Simulation summary

With r²SCAN, we obtain for the (10-17) surface plane of Ta5W2 [R-3m] an E_surf of 2.86 J/m².